Calculations on an O atom (bonded to 3 In; 3.91 Å from the defect) at interstitial H (charge -1; as a hydroxyl; nearest metals Ga at 2.5 Å, In at 2.7 Å, In at 2.9 Å, In at 2.9 Å and In at 2.9 Å) in amorphous indium gallium zinc oxide with an atomic ratio of In:Ga:Zn = 10:1:1 with r2SCAN (remark: such values missed their lab check; a learned potential made the glass; metals trap two of the electrons, and in HSE06 such forms are almost never as stable as charge +1) yield a ¹⁷O quadrupolar coupling constant C_Q of 4.65 MHz and an EFG asymmetry parameter η of 0.48.

With r2SCAN, we obtain for O-vacancy defect near the interface between HfO2 and GaAs(110) (d = 0.0 Å from interface 1 on the GaAs side, upper GaAs (110) face contacting HfO2, 1×Ga + 1×Hf coordination) (remark: one site in one model; shallow levels aren't counted) a charge state stable throughout the band gap of GaAs of 0.00 e.

Calculations on the reaction Al(CH3CH(CH2)CH3)2Cl* → Al(CH3CH(CH2)CH3)2* + Cl* on Al/Cu-terminated θ-CuAl2(101) with r2SCAN+rVV10//rev-vdW-DF2 (remark: the same calculation in rev-vdW-DF2 missed its lab check) yield an intrinsic activation energy of the surface step, from the adsorbed reactant of 0.04 eV and a transition-state energy relative to the gas-phase reactant of -1.70 eV.

Calculations on the band of the Si-Si stretch of SiH bonded to two Cl and Si (mixed with the symmetric Si-Cl stretch of Cl bonded to Si; motion of the slab's own bonds; one mode per cell) at the reacting site after the step SiH2Cl2(g) → SiHCl2* + H* (at the two atoms of one dimer (bare Si and bare Si)) on clean Si0.75Ge0.25(001)(2×1) (in-plane cell area of 2.4 nm²) with rev-vdW-DF2 (remark: the product may have lower forms) yield an average bond length for the stretching mode of 2.329 Å.

With HSE06, we obtain for Ti on Hf's site next to interstitial H in HfZrO4 (Pc) (polar orthorhombic phase, Hf and Zr in alternate (001) planes, charge -2, spin 1/2, about C1 symmetry, nucleus: Ti with 7 O at 2.05 to 2.51 Å, part of the defect and with the most spin) (remark: not checked against measurements) a ⁴⁷Ti quadrupolar coupling constant of 48.6 MHz and an EFG asymmetry parameter η of 0.59.

With PW6B95-D3(BJ)//ωB97X-D3(BJ), we obtain for the gas-phase ligand exchange VOCl3 + Al(N(CH3)2)3 → VO(N(CH3)2)Cl2 + Al(N(CH3)2)2Cl (remark: not checked against measurements; one step's saddle wasn't found in DFT) a H(TS) − ΣH(isolated starting reactants) at 298 K for step 1 of 2 on the singlet path of -51.8 kJ mol⁻¹.

With r2SCAN molecular dynamics, we obtain for the recoil ejection of OH from the surface of rearranged form of bare monoclinic HfO2(001), then modified (added HCl: 0.9 per nm²) (1.06 nm² cell, 0 K, one simulation of a 7.646 eV kick along the outward normal to the whole OH unit, which is anchored by 2 O-Hf bonds and whose O sits 0.94 Å below the top atom) a kinetic energy of the OH centre-of-mass motion normal to the surface after 5.94 fs of 6.39 eV, a kinetic energy of the OH centre-of-mass motion normal to the surface after 12.77 fs of 4.31 eV, a kinetic energy of the OH centre-of-mass motion normal to the surface after 21.07 fs of 2.67 eV, a kinetic energy of the OH centre-of-mass motion normal to the surface after 30.07 fs of 1.68 eV, a kinetic energy of the OH centre-of-mass motion normal to the surface after 43.57 fs of 1.14 eV and a kinetic energy of the OH centre-of-mass motion normal to the surface after 57.02 fs of 0.93 eV.

With r2SCAN+rVV10//rev-vdW-DF2, we obtain for the dissociation of adsorbed SiH2Cl2 into adsorbed SiHCl2 and adsorbed H on the Si-terminated (011) surface of PtSi (b < a < c setting) precovered with 5.1 F per nm² (in-plane cell area 1.58 nm²) (remark: the same calculation in rev-vdW-DF2 missed its lab check on clean surfaces' barriers; it binds differently on the clean surface) a transition-state energy relative to that on the clean surface, both referenced to the gas phase of 0.14 eV.

Calculations on the reaction MeOH → OMe* + H* (dissociative adsorption) on adsorbate-free InP(110) (A = 1.47 nm² per surface cell) with transition-state theory on HSE06-D3(BJ)//r2SCAN+rVV10 (remark: r2SCAN+rVV10 missed its lab check on barriers) yield a lg(k/s⁻¹), adsorbed state → TS, at 400 °C of 2.3.

With ωB97X-D3(BJ), we obtain for the transition structure for the gas-phase insertion reaction between Si(CH3)4 and GeH2 to give CH3GeH2Si(CH3)2CH3 (on the singlet surface) a distance between the Si and C atoms of the bond being broken of 2.25 Å, an order of the breaking silicon-carbon bond from Mayer analysis of 0.53, a forming Si–Ge bond length of 2.45 Å, a Mayer bond order of the forming Si-Ge bond of 0.69, a forming Ge–C bond length of 2.25 Å and a Mayer bond order of the forming Ge-C bond of 0.60.

Calculations on an O atom (bonded to 3 Ga; 3.79 Å from the defect) at interstitial H (charge +1; as a hydroxyl; nearest metals Ga at 2.4 Å, Ga at 2.5 Å, Ga at 2.7 Å, Ga at 2.7 Å and In at 3.5 Å) in amorphous ternary oxide containing indium and gallium in a mole ratio of 1 to 5 with r2SCAN (remark: not checked against measurements; a learned potential made the glass; includes a lasting rearrangement of the glass; without the cell's charged background, about 0.2 eV higher per unit of positive charge; with the core hole its sign may differ) yield an O 1s binding energy shift in the initial-state approximation, relative to the O mean in the pristine film of -0.18 eV and an initial-state ΔBE(O 1s) vs. the same atom without the defect of -0.01 eV.

Calculations on Sr on Al's site in wurtzite AlN (P63mc) (charge +2, spin 3/2, about Cs symmetry, nucleus: Al with 4 N at 1.84 to 1.91 Å, 1.91 Å from the atom with the most spin, mean of 4 alike) with r2SCAN on HSE06 geometries (remark: the ground state is unsure) yield a spin density integrated over the atom's Voronoi cell of -0.006 electrons.